Computed values

crystal, space group, case, functional, remark, result
trigonal IrRuFe₆, P-3m1, superlattice period 2 + 2, DFT (PBEsol), -, volume 11 Å³ per atom
orthorhombic ordered IrRh₂Al₁.₅Ga₁.₅, Pmmm, superlattice period 1 + 1, DFT (PBEsol), -, volume 13 Å³ per atom
monoclinic ordered KSn₀.₅Ge₀.₅As₀.₅Sb₀.₂₅P₀.₂₅, Pm, superlattice period 2 + 2, HSE06 hybrid DFT, -, calculated band gap 0.6 eV
triclinic W₂MnMgO₈, P-1, superlattice period 2 + 2, PET-OMat-S (machine-learned potential), not the ground state, volume 12 Å³ per atom
BaSrNi2S6, P-6m2, 1 + 1 superlattice, r2SCAN meta-GGA, "doubtful: the average over energy may be far from the value at the Fermi level itself, and can even change the other way", density of states within about 0.4 eV of the Fermi level 0.370 states/eV per atom
monoclinic ordered La₂Se₁.₅S₁.₅, Pm, superlattice period 1 + 1, r2SCAN meta-GGA, -, onset of strong absorption (10 per μm) 2.845 eV; reflectance at 589 nm 24.16 %; refractive index at 589 nm 2.931; extinction coefficient at 589 nm 0.069; refractive index at 193 nm 2.055; extinction coefficient at 193 nm 1.977
monoclinic ordered MgSn₀.₅Ge₀.₅O₃, C2/m, superlattice period 1 + 1, MS0, -, median energy of the optical transitions 10.24 eV
tetragonal Pt₂IrMn, P4/mmm, -, r2SCAN meta-GGA, not the ground state, magnetic moment 1.0 μB per atom
orthorhombic ordered LaPdGa₂Si₀.₅Ge₀.₅, Pmn2₁, superlattice period 2 + 2, SevenNet-0 (machine-learned potential), -, bulk modulus 87 GPa
orthorhombic PtIrW₂, Pmm2, superlattice period 3 + 3, SevenNet-0 (machine-learned potential), -, formation energy -0.4 eV per atom
monoclinic ordered ZrPtSi₀.₂₅Ge₀.₇₅, Pm, -, r2SCAN meta-GGA, -, mean distance from Zr to its 15 nearest neighbours 3.094 Å
trigonal Cd₂Ag₂ScLaP₄, P3m1, superlattice period 2 + 2, r2SCAN meta-GGA, -, hole mass (harmonic mean over directions) 0.227 m_e